Computed values

Q: What does harmonic transition-state theory on RPBE//rev-vdW-DF2 give for *CO₂ → *CO + *O on Mo(110) predosed with carbon to 5.3 atoms nm⁻² (supercell area of 1.12 nm²) (remark: the surface itself rearranges; the layer rearranges into a lower form than its reference; the layer has a lower arrangement that the search missed)?
A: The log10 of the reverse rate constant in s⁻¹ at 300 °C, per site at unit coverages is -2.1.

Q: What does rev-vdW-DF2//r2SCAN+rVV10 give for the reaction C4H12NSi* + H2O → C4H13NOSi + H* at a full inhibitor layer of bis(dimethylamino)dimethylsilane (bound by SiMe2(NMe2)2 + H* → SiC4H12N* + C2H7N; 1.8 per nm²) on a-Al₂O₃ (7.2 OH/nm²) (surface cell area 1.11 nm²) (remark: r2SCAN+rVV10 missed its lab check on layers' densities and losses; a higher saddle may lie on the way; one patch of a glass that a learned potential made; the slab has a lower form)?
A: The Ea from the adsorbed state is 1.76 eV and the energy of the transition state with respect to the separated reactants is 1.06 eV.

Q: What does ωB97X-D3(BJ) give for Rh(CH₂CHCH₂)(CO)₂ + Si₂H₆ → Rh(SiH₃)(CO)₂ + SiH₃CH₂CHCH₂ (silylation, gas phase)?
A: The reaction entropy ΔSr (298 K, 1 bar) is 40.6 J/(mol K) and the change in zero-point energy on reaction is -0.1 kJ mol⁻¹.

Q: What does r2SCAN give for the (v_Si–F_O) defect complex in alpha-quartz SiO₂ in P3₂21, No. 154 (charge +1, C1 symmetry, atom: the defect's O, with 1 O and 1 Si as neighbours) (remark: further local modes may be missing)?
A: The O–O–Si bond angle is 111 °.